DFT results

hybrid DFT (HSE06) predicts that the (001) surface plane of tetragonal Ca2RhN2 in I4/mmm, No. 139 (film thickness 12.2 Å) has a calculated energy gap of 0.0 eV.
PET-OMat-S (machine-learned potential) predicts that rhombohedral Zr3TiSe8 in R-3m, No. 166 (remark: doubtful: it includes the strain energy of another functional's geometry) has an E_f of -1.3 eV per atom.
r²SCAN+rVV10 gives NiAs-type AlP a mean density of states in a window of roughly ±0.2 eV centred on EF of 0.121 states/eV per atom.
hybrid DFT (HSE06) predicts that a neutral La interstitial in La2RhNi3Si4 in P-4m2 (30-atom cell) has a mean density of states in a window of roughly ±0.4 eV centred on EF of 0.345 states/eV per atom.
BEEF-vdW gives orthorhombic VTe5 in Cmcm, No. 63 a magnetic moment of 0.2 μB per atom.
DFT (r2SCAN) gives the neutral argon interstitial (Ar(i)) in tetragonal Sr2NbO4 in I4/mmm, No. 139 (35-atom host supercell) a mean density of states in a window of roughly ±0.4 eV centred on EF of 0.349 states/eV per atom.
HSE12 predicts that the (110) surface plane of tetragonal Co4NiIn5 in P4/mmm, No. 123 (film thickness 4.4 Å) has a magnetic moment of 0.8 μB per atom.
hybrid DFT (HSE06) gives a lanthanum-on-barium substitution (La(Ba)) in rhombohedral Ba2PdCuAl6 in R-3m, No. 166 (1 in every 8 substituted) a mean density of states in a window of roughly ±0.4 eV centred on EF of 0.256 states/eV per atom.
hybrid DFT (HSE06) predicts that the (11-20) surface plane of trigonal V2SnO6 in P-31m, No. 162 (film thickness 7.3 Å) has a calculated Eg (direct) of 1.980 eV.
MACE-MPA-0 (machine-learned potential) predicts that tetragonal Ir3Ni in I4/mmm, No. 139 has a volume of 14 Å^3/atom.
DFT (r2SCAN) gives Sn substituting for Bi (site 2 of 2) in Sr3BiO6 in R-3 (1 in 4) a mean density of states in a window of roughly ±0.4 eV centred on EF of 0.994 states/eV per atom.
r²SCAN+D4 gives a 2D slab of Sb4Se3Te3 (remark: doubtful) an E_vac − E_VBM of 5.3 eV.